Q: What does r2SCAN+rVV10 give for Bi3Tl in R-3m?
A: The bulk modulus K is 47 GPa.

Q: What does DFT-r2SCAN give for the (20-1) surface of BeTaB in C2/m?
A: The surface energy per unit area is 3.45 J/m^2.

Task: estimate the DFT-r2SCAN result for MgNb2Si2 in P4/mbm.
Answer: magnetic moment 0.00 μB/atom

Q: What does r2SCAN+rVV10, without spin-orbit coupling, over all directions give for WYB4 in Pbam?
A: The effective mass of electrons is 0.51 m_0.

Task: estimate the r2SCAN+rVV10 result for SrN2H4 in P2_1/c.
Answer: magnetic moment 0.00 μB/atom

Q: What does HSEsol give for Hg3AgCl3 in P4/mmm (remark: without LO-TO splitting)?
A: The highest phonon wavenumber at q = 0 (without LO–TO splitting) is 283 cm⁻¹.

Task: estimate the DFT-r2SCAN result for In4CuSe6 in P1.
Answer: ΔEf -0.61 eV/atom

Task: estimate the DFT-HSE06 result for AlZnGeN3 in C222.
Answer: computed energy band gap 3.41 eV

Q: What does isotropic Eliashberg theory in r2SCAN give for Tc8ZrSc3 in P3m1?
A: The isotropic Eliashberg Tc is 24.7 K.

Task: estimate the DD-r2SCANH with spin-orbit coupling result for Zr3HfO8 in P1.
Answer: DD-r²SCANH direct–fundamental gap difference Eg,dir − Eg 0.21 eV

Task: estimate the DFT-r2SCAN result for FrH in Fm-3m.
Answer: computed minimum direct band gap 2.30 eV

Q: What does DFT-r2SCAN give for the (001) surface of Nb2LaCaO3N3 in Pm?
A: The surface energy per unit area is 1.29 J/m^2.